| Formula | Symmetry | Case | Theory | Remark | Highest phonon wavenumber at q = 0 (without LO–TO splitting) [cm-1] |
|---|---|---|---|---|---|
| tetragonal Co2PtPdSi2 | P4mm | +0.75% [110] uniaxial strain | PET-OMat-S (machine-learned potential) | without LO-TO splitting | 418 |
| monoclinic Ba5SrTe2Se4 | C2/m | - | SevenNet-l3i5 (machine-learned potential) | without LO-TO splitting | 133 |
| hexagonal KScO2 | P63/mmc | - | r2SCAN+D3(BJ)-ATM | without LO-TO splitting | 619 |
| cubic MgRuPdIn | F-43m | (111) in-plane biaxial strain of -1.6% | DFT (r2SCAN) | without LO-TO splitting | 295 |
| VCo3Al2 | P4/mmm | +2.4% uniaxial strain along [001] | DFT (r2SCAN) | doubtful: the cells may be in different spin or electronic states, so their differences needn't come from the stated change; without LO-TO splitting | 370 |
| monoclinic BaNbP2O8 | C2/m | +2.25% [100] uniaxial strain | DFT (PBEsol) | without LO-TO splitting | 1158 |
| 1T-PtTe2 | - | - | HSEsol | without LO-TO splitting | 181 |
| SrZnO2 | Pnma | at 8 GPa | DFT (PBEsol) | without LO-TO splitting | 605 |